Ra3SrSi2O8 (P-3m1) was studied in r2SCAN meta-GGA (remark: the crystal is unstable), where its energy to give off solid SiO2 equals 1.58 eV per formula unit of SiO₂. tetragonal Ti2Co3RhIn2 (P4/nmm, no. 129) was studied in r2SCAN meta-GGA, where its shear modulus equals 84 GPa and its Young's modulus equals 214 GPa. Within r2SCAN meta-GGA, a (311)-oriented C15 YCo2 surface is found to have a surface energy of 1.48 J/m². Mn3Pd (R-3m) was studied in r2SCAN meta-GGA, where its shear modulus equals 55 GPa and its Young's modulus equals 141 GPa. Within r2SCAN+rVV10, orthorhombic Cr2InAs3 (Pmm2, no. 25) is found to have a formation energy of -0.29 eV per atom. monoclinic Mg2BeO3 (C2/c, no. 15) was studied in r2SCAN meta-GGA, where its density equals 2.98 g/cm³, its energy above competing phases equals 132 meV/atom and its cohesive energy equals 5.47 eV/atom. Within r2SCAN meta-GGA, FeS (P321) is found to have a magnetic moment of 0.00 μB per atom. monoclinic YTi4N5 (C2/m, no. 12) was studied in r2SCAN meta-GGA, where its volume equals 10.5 Å³ per atom.